Computed values

With a mean-field microkinetic model on rev-vdW-DF2 (worse than guessing on published processes), we obtain for thermal ALD of iridium on the Ir(211) surface by sequential pulsing of (methylcyclopentadienyl)(1,5-cyclooctadiene)iridium(I) and O3 (doses: 10 Pa for 2 s then 100 Pa for 10 s, with 5 s purges, cod: 1,5-cyclooctadiene) (remark: this model missed its lab check; every site acts as a step edge in the model; the precursor already loosens a ligand as it lands; the model has no sink for the precursor's carbon, so any that stays limits growth; saturation is unsure, as dense layers rebuild the surface; self-limited growth) a net Ir deposition per ALD cycle at 300 °C of 1.5 atoms/nm².